Relaxed structures from a DFT study of Mn on In's site at the P core of the 90° Shockley partial in InP (F-43m)

They can include metastable forms and reference structures, such as a clean host or a free molecule. Learned potentials proposed many of the starting structures, and made any amorphous part.

The defect in the dipole's cell (In287MnP288, net moment 4 μB), relaxed in r2SCAN:
576
Lattice="20.4103 -20.5032 0.021 22.9027 20.5032 -0.0398 0 0 16.707" pbc="T T T"
P 11.419 -10.67 0.022
P 21.142 -7.359 0
P 28.3 -7.265 0.001
In 8.955 -6.376 0.015
In 23.498 -6.417 -0.002
In 30.696 -6.433 0.023
P 30.782 -3.866 0.009
P 37.694 -3.929 -0.001
P 8.854 -3.817 0.014
P 23.693 -3.846 -0.005
In 3.965 -2.979 0.004
In 18.937 -2.997 -0.003
P 19.355 -0.455 -0.008
In 8.179 0.422 0.041
P 36.882 2.939 -0.007
P 22.07 2.989 -0.011
In 17.376 3.9 -0.007
In 24.488 3.865 -0.013
P 17.438 6.443 0.004
P 24.598 6.421 -0.006
P 31.883 6.359 0.039
In 34.309 7.25 -0.007
In 19.831 7.282 -0.005
In 27.02 7.265 0
P 12.646 9.794 -0.014
P 19.841 9.833 0.003
P 27.053 9.827 -0.006
In 15.04 10.628 0.032
In 22.236 10.694 -0.009
In 29.474 10.682 0.007
P 29.441 13.246 -0.015
P 22.184 13.252 -0.015
In 17.391 14.027 -0.004
In 24.588 14.105 -0.022
In 19.64 17.496 -0.032
P 3.547 -0.44 0.056
In 31.867 3.78 0.113
P 15.006 13.176 0.088
In 14.553 0.599 0.185
In 33.183 -3.088 0.289
P 33.934 -0.616 0.902
In 12.034 0.603 1.478
P 36.007 -0.628 1.742
P 12.751 -3.726 1.933
P 22.234 -10.649 2.003
In 19.971 -6.43 2.048
In 12.678 -6.311 2.03
P 30.049 -0.5 2.006
In 25.384 0.444 1.99
In 40.855 0.455 2.037
P 11.422 3.044 2.014
In 6.749 3.905 2.031
In 9.056 7.288 2.029
In 23.227 17.514 2.048
P 22.852 20.06 2.043
P 17.63 -17.503 2.087
In 20.039 -16.628 2.09
P 19.917 -14.083 2.083
P 27.078 -14.057 2.066
In 15.035 -13.262 2.092
In 22.316 -13.183 2.086
P 15.045 -10.685 2.092
P 29.444 -10.676 2.075
In 31.852 -9.898 2.087
In 10.218 -9.77 2.115
In 17.492 -9.843 2.052
In 24.63 -9.837 2.082
P 31.843 -7.36 2.092
P 17.528 -7.266 2.096
P 24.712 -7.273 2.076
P 10.233 -7.182 2.101
In 27.103 -6.429 2.081
P 20.1 -3.855 2.096
P 27.225 -3.867 2.074
P 5.222 -3.819 2.104
In 36.514 -3.141 2.102
In 22.521 -2.975 2.074
In 29.618 -3.043 2.092
In 7.646 -2.925 2.139
In 15.28 -2.946 2.057
P 15.881 -0.446 2.118
P 22.943 -0.43 2.057
In 4.779 0.44 2.128
In 18.266 0.431 2.101
P 4.39 2.981 2.068
P 18.502 2.985 2.082
P 25.707 2.992 2.062
In 35.547 3.723 2.079
In 28.162 3.824 2.072
In 13.785 3.949 2.051
In 20.899 3.855 2.081
P 35.509 6.318 2.068
P 21.003 6.412 2.085
P 28.242 6.392 2.082
P 13.839 6.479 2.082
In 30.677 7.238 2.132
In 16.245 7.266 2.093
In 23.404 7.28 2.084
P 16.245 9.81 2.115
P 23.436 9.84 2.082
P 30.706 9.819 2.096
In 18.635 10.664 2.093
In 25.847 10.697 2.081
P 18.586 13.216 2.094
P 25.812 13.259 2.071
In 20.972 14.088 2.076
In 28.229 14.123 2.076
P 20.84 16.644 2.057
In 34.223 -6.54 2.223
P 7.238 -0.384 2.251
P 33.034 2.883 2.251
P 34.167 -4.001 2.41
In 32.351 0.416 2.65
P 12.317 -0.428 3.872
In 28.827 0.426 4.038
In 37.089 0.43 3.992
In 21.115 -9.849 4.132
In 11.637 -2.902 4.09
P 26.442 -0.441 4.129
P 39.57 -0.435 4.054
P 14.923 2.979 4.121
P 36.853 2.972 4.148
P 7.88 3.106 4.141
In 39.294 3.846 4.127
In 10.266 3.953 4.113
P 10.255 6.488 4.119
P 24.439 16.649 4.141
In 19.639 17.529 4.133
P 21.229 -17.515 4.177
In 23.624 -16.645 4.178
P 16.28 -14.101 4.177
P 23.5 -14.098 4.169
In 18.705 -13.236 4.168
In 25.891 -13.241 4.171
P 11.424 -10.681 4.194
P 18.683 -10.681 4.167
P 25.845 -10.693 4.164
In 28.238 -9.871 4.166
In 13.843 -9.773 4.167
P 21.136 -7.279 4.164
P 28.245 -7.329 4.171
P 13.865 -7.186 4.151
In 30.655 -6.595 4.186
In 16.324 -6.378 4.171
In 23.538 -6.414 4.161
In 9.032 -6.25 4.192
P 30.641 -4.07 4.165
P 23.684 -3.851 4.164
P 37.705 -3.902 4.204
P 16.432 -3.807 4.189
P 9.063 -3.641 4.196
In 3.94 -2.991 4.183
In 18.903 -2.978 4.172
In 26.087 -2.991 4.159
P 3.547 -0.448 4.175
P 19.349 -0.438 4.226
In 1.139 0.442 4.151
In 14.717 0.412 4.2
In 21.784 0.435 4.171
P 29.356 2.946 4.183
P 22.083 2.987 4.164
In 17.314 3.837 4.163
In 24.502 3.856 4.154
P 17.407 6.393 4.18
P 24.614 6.419 4.165
P 31.88 6.351 4.243
In 34.313 7.235 4.162
In 12.651 7.295 4.168
In 19.804 7.252 4.173
In 27.034 7.279 4.166
P 12.639 9.832 4.174
P 19.828 9.807 4.177
P 27.079 9.849 4.165
In 15.048 10.616 4.211
In 22.223 10.678 4.171
In 29.502 10.728 4.175
P 22.175 13.236 4.164
P 29.508 13.311 4.158
In 17.394 14.045 4.188
In 24.577 14.094 4.157
In 31.85 3.772 4.333
P 15.027 13.155 4.265
In 8.348 0.595 4.369
In 32.925 -3.125 4.489
P 32.252 -0.635 5.128
In 10.866 0.599 5.673
P 30.172 -0.633 5.949
P 36.125 -0.501 6.136
In 40.822 0.439 6.147
In 19.961 -6.415 6.249
In 29.581 -3.129 6.238
In 25.352 0.458 6.244
P 11.429 3.047 6.178
In 20.89 3.841 6.249
In 13.82 3.869 6.22
In 28.127 3.854 6.244
P 13.833 6.421 6.239
In 9.061 7.284 6.221
P 25.804 13.243 6.243
In 20.972 14.096 6.248
In 28.219 14.102 6.24
P 20.835 16.654 6.225
In 23.223 17.525 6.226
P 22.855 20.074 6.192
P 17.604 -17.515 6.261
In 20.022 -16.652 6.264
P 19.903 -14.099 6.266
P 27.081 -14.062 6.27
In 15.078 -13.221 6.265
In 22.313 -13.243 6.263
P 15.057 -10.655 6.256
P 22.271 -10.688 6.26
P 29.446 -10.676 6.258
In 31.849 -9.876 6.288
In 10.221 -9.773 6.28
In 17.491 -9.819 6.252
In 24.67 -9.834 6.255
P 17.531 -7.256 6.254
P 24.703 -7.278 6.26
P 31.843 -7.336 6.299
P 10.233 -7.184 6.278
In 27.102 -6.454 6.263
In 12.676 -6.311 6.262
P 20.104 -3.853 6.254
P 27.189 -3.898 6.26
P 5.204 -3.846 6.261
P 12.741 -3.722 6.269
In 22.528 -2.983 6.254
In 36.507 -3.048 6.276
In 7.619 -2.938 6.262
In 15.251 -2.926 6.299
P 7.018 -0.441 6.315
P 22.943 -0.439 6.259
In 4.638 0.439 6.288
In 18.123 0.431 6.304
P 4.383 2.989 6.252
P 18.482 2.977 6.255
P 25.687 3.003 6.253
In 35.641 3.846 6.278
In 6.754 3.896 6.257
P 20.998 6.402 6.258
P 28.232 6.414 6.263
P 35.559 6.405 6.254
In 16.229 7.25 6.27
In 23.403 7.267 6.252
In 30.664 7.264 6.307
P 16.24 9.797 6.298
P 23.433 9.828 6.256
P 30.702 9.838 6.27
In 18.634 10.65 6.266
In 25.845 10.682 6.253
P 18.594 13.201 6.266
In 34.234 -6.53 6.368
P 15.655 -0.383 6.415
P 33.22 2.941 6.432
P 34.191 -3.986 6.486
In 33.844 0.465 6.822
P 10.571 -0.448 8.05
In 29.124 0.434 8.192
In 37.362 0.406 8.17
In 25.891 -13.199 8.346
P 25.87 -10.652 8.348
In 28.271 -9.82 8.346
P 13.896 -7.232 8.329
In 16.342 -6.405 8.35
P 16.483 -3.846 8.346
P 23.692 -3.84 8.348
In 26.098 -2.965 8.342
In 11.277 -2.924 8.263
P 19.353 -0.456 8.345
P 39.75 -0.452 8.28
P 26.637 -0.434 8.259
In 21.762 0.439 8.33
P 36.88 2.938 8.346
P 7.931 2.987 8.324
P 22.069 2.988 8.342
P 29.39 2.976 8.311
P 14.99 3.109 8.336
In 10.288 3.905 8.278
In 17.375 3.899 8.346
In 24.487 3.864 8.34
In 39.296 3.858 8.324
P 10.252 6.447 8.302
P 24.598 6.42 8.347
In 34.31 7.25 8.346
In 12.653 7.255 8.327
In 19.83 7.282 8.349
P 12.646 9.794 8.34
P 27.053 9.827 8.348
In 22.236 10.694 8.344
P 29.442 13.246 8.338
P 22.184 13.252 8.338
In 17.391 14.027 8.35
In 24.588 14.105 8.332
P 24.457 16.662 8.314
In 19.639 17.496 8.322
P 21.221 -17.519 8.355
In 23.617 -16.65 8.36
P 16.283 -14.089 8.361
P 23.51 -14.096 8.355
In 18.707 -13.234 8.359
P 11.42 -10.67 8.375
P 18.674 -10.674 8.357
In 13.85 -9.805 8.352
In 21.093 -9.825 8.355
P 21.134 -7.263 8.354
P 28.301 -7.265 8.354
In 8.955 -6.375 8.369
In 23.545 -6.406 8.352
In 30.698 -6.433 8.376
P 30.781 -3.865 8.362
P 37.694 -3.929 8.353
P 8.854 -3.816 8.368
In 3.966 -2.98 8.358
In 18.932 -2.996 8.35
P 3.549 -0.44 8.409
In 1.116 0.434 8.35
In 8.18 0.421 8.397
P 17.437 6.442 8.357
P 31.884 6.36 8.392
In 27.019 7.265 8.353
P 19.84 9.833 8.357
In 15.039 10.628 8.386
In 29.474 10.682 8.361
P 15.006 13.176 8.442
In 14.553 0.599 8.537
In 31.867 3.78 8.467
In 33.183 -3.088 8.642
P 33.934 -0.616 9.256
In 12.031 0.603 9.838
P 36.007 -0.628 10.096
P 12.751 -3.726 10.287
In 25.384 0.443 10.345
P 17.628 -17.504 10.442
In 20.039 -16.639 10.447
P 19.914 -14.09 10.447
P 27.081 -14.058 10.422
In 22.322 -13.233 10.446
P 15.04 -10.686 10.447
P 22.28 -10.679 10.446
P 29.445 -10.676 10.432
In 31.853 -9.898 10.442
In 24.679 -9.826 10.444
P 31.843 -7.36 10.446
P 24.717 -7.268 10.441
In 27.114 -6.426 10.439
In 12.677 -6.31 10.387
P 27.225 -3.865 10.429
In 22.523 -2.975 10.435
In 29.62 -3.042 10.447
In 15.278 -2.946 10.414
P 30.049 -0.499 10.359
P 22.942 -0.43 10.41
In 40.854 0.453 10.391
P 4.391 2.98 10.425
P 11.422 3.045 10.368
P 18.501 2.984 10.435
P 25.707 2.992 10.416
In 35.547 3.723 10.434
In 28.162 3.823 10.426
In 6.751 3.903 10.386
In 13.784 3.949 10.406
In 20.898 3.855 10.435
P 35.51 6.318 10.422
P 21.003 6.412 10.439
P 28.242 6.391 10.435
P 13.839 6.479 10.436
In 9.059 7.288 10.383
In 16.245 7.266 10.447
In 23.404 7.28 10.437
P 23.436 9.84 10.436
P 30.706 9.82 10.449
In 18.635 10.664 10.447
In 25.847 10.697 10.435
P 18.586 13.216 10.448
P 25.812 13.259 10.425
In 20.972 14.088 10.429
In 28.228 14.123 10.429
P 20.84 16.644 10.411
In 23.227 17.514 10.402
P 22.852 20.06 10.396
In 15.036 -13.265 10.453
In 10.219 -9.77 10.469
In 17.475 -9.829 10.458
P 17.519 -7.259 10.453
P 10.233 -7.182 10.455
In 19.952 -6.416 10.455
P 5.222 -3.819 10.458
P 20.098 -3.849 10.45
In 36.514 -3.141 10.456
In 7.646 -2.925 10.493
P 15.879 -0.446 10.471
In 4.779 0.438 10.483
In 18.265 0.43 10.454
In 30.677 7.238 10.485
P 16.244 9.81 10.469
In 34.223 -6.54 10.577
P 7.238 -0.384 10.605
P 33.034 2.884 10.604
P 34.166 -4.001 10.764
In 32.351 0.416 11.004
P 12.321 -0.43 12.228
In 37.089 0.43 12.346
In 11.637 -2.903 12.445
P 39.571 -0.435 12.409
In 28.827 0.426 12.392
P 21.229 -17.516 12.535
In 23.624 -16.646 12.537
P 16.28 -14.101 12.535
P 23.501 -14.099 12.538
In 18.705 -13.237 12.541
In 25.891 -13.242 12.525
P 11.424 -10.681 12.548
P 18.683 -10.681 12.539
P 25.846 -10.694 12.535
In 28.238 -9.871 12.526
In 13.844 -9.774 12.531
P 21.137 -7.28 12.536
P 28.245 -7.329 12.53
P 13.866 -7.186 12.506
In 30.655 -6.595 12.541
In 16.324 -6.378 12.545
In 23.538 -6.414 12.534
In 9.032 -6.25 12.547
P 30.641 -4.07 12.519
P 23.684 -3.851 12.522
P 16.432 -3.807 12.544
P 9.063 -3.641 12.55
In 3.94 -2.992 12.537
In 18.903 -2.979 12.535
In 26.087 -2.991 12.517
P 3.546 -0.448 12.529
P 26.442 -0.441 12.483
In 1.138 0.441 12.505
In 21.783 0.435 12.526
P 29.356 2.946 12.537
P 14.923 2.979 12.476
P 22.083 2.987 12.517
P 36.853 2.972 12.502
P 7.879 3.106 12.496
In 17.314 3.837 12.517
In 39.294 3.846 12.485
In 24.502 3.856 12.507
In 10.265 3.952 12.469
P 17.407 6.393 12.534
P 24.614 6.419 12.518
P 10.255 6.488 12.474
In 34.313 7.235 12.518
In 12.651 7.295 12.523
In 19.804 7.252 12.526
In 27.034 7.279 12.52
P 12.639 9.832 12.528
P 19.828 9.807 12.531
P 27.079 9.849 12.518
In 22.223 10.678 12.524
In 29.502 10.728 12.528
P 22.175 13.236 12.517
P 29.508 13.311 12.511
In 17.394 14.045 12.542
In 24.577 14.094 12.511
P 24.439 16.649 12.495
In 19.639 17.529 12.487
In 21.116 -9.849 12.573
P 37.705 -3.902 12.558
P 19.348 -0.438 12.579
In 14.719 0.412 12.556
P 31.88 6.351 12.597
In 15.048 10.616 12.565
P 15.027 13.155 12.618
In 8.349 0.595 12.725
In 31.85 3.772 12.687
In 32.925 -3.125 12.843
P 32.252 -0.635 13.482
In 10.864 0.597 14.025
P 30.173 -0.634 14.303
P 36.125 -0.501 14.49
In 40.823 0.44 14.501
P 11.43 3.046 14.532
P 22.855 20.074 14.546
P 17.606 -17.514 14.615
In 20.022 -16.641 14.621
P 19.907 -14.093 14.63
P 27.078 -14.061 14.627
In 15.078 -13.218 14.626
In 22.308 -13.194 14.622
P 15.063 -10.654 14.611
P 29.446 -10.676 14.616
In 31.847 -9.876 14.643
In 10.22 -9.774 14.635
In 24.621 -9.846 14.616
P 17.54 -7.262 14.611
P 24.7 -7.283 14.624
P 10.233 -7.185 14.632
In 27.093 -6.457 14.621
In 12.677 -6.312 14.619
P 20.106 -3.858 14.609
P 27.189 -3.9 14.616
P 5.204 -3.846 14.615
P 12.742 -3.722 14.623
In 29.58 -3.129 14.592
In 22.526 -2.983 14.615
In 36.507 -3.048 14.63
In 7.618 -2.937 14.616
P 22.943 -0.439 14.613
In 4.636 0.44 14.643
In 25.352 0.458 14.599
P 4.382 2.989 14.61
P 18.482 2.977 14.608
P 25.687 3.003 14.607
In 20.89 3.842 14.603
In 35.641 3.846 14.633
In 6.752 3.899 14.612
In 13.821 3.869 14.575
In 28.127 3.854 14.598
P 13.833 6.42 14.593
P 20.999 6.402 14.612
P 28.232 6.414 14.616
P 35.559 6.405 14.607
In 16.229 7.25 14.624
In 9.058 7.284 14.575
In 23.403 7.268 14.605
P 23.433 9.828 14.609
P 30.701 9.838 14.624
In 18.634 10.65 14.619
In 25.845 10.682 14.606
P 18.594 13.201 14.62
P 25.803 13.243 14.597
In 20.972 14.096 14.602
In 28.219 14.102 14.594
P 20.835 16.654 14.579
In 23.223 17.525 14.58
P 22.226 -10.658 14.703
In 17.509 -9.832 14.658
P 31.844 -7.336 14.653
In 34.234 -6.53 14.722
In 19.98 -6.428 14.656
In 15.253 -2.926 14.656
P 7.014 -0.44 14.668
In 18.124 0.431 14.659
In 30.664 7.264 14.661
P 16.241 9.797 14.651
P 34.191 -3.986 14.84
P 15.657 -0.383 14.77
P 33.22 2.941 14.786
In 33.845 0.465 15.176
P 10.569 -0.448 16.401
In 29.123 0.434 16.545
In 37.363 0.408 16.523
In 11.277 -2.923 16.616
P 39.75 -0.452 16.633
P 26.638 -0.435 16.612
In 10.287 3.905 16.632
P 21.221 -17.517 16.709
In 23.612 -16.636 16.713
P 16.289 -14.086 16.714
P 23.5 -14.087 16.708
In 18.705 -13.183 16.712
In 25.879 -13.191 16.7
P 18.766 -10.643 16.711
P 25.86 -10.647 16.702
In 13.851 -9.808 16.706
Mn 21.085 -9.82 16.707
In 28.258 -9.821 16.699
P 13.899 -7.234 16.682
In 16.349 -6.411 16.703
P 16.486 -3.848 16.7
In 26.094 -2.967 16.696
In 1.116 0.437 16.704
In 21.762 0.44 16.684
P 7.931 2.988 16.677
P 29.39 2.976 16.665
P 14.992 3.109 16.69
In 39.298 3.864 16.677
P 10.251 6.447 16.655
In 12.652 7.254 16.681
P 24.457 16.662 16.667
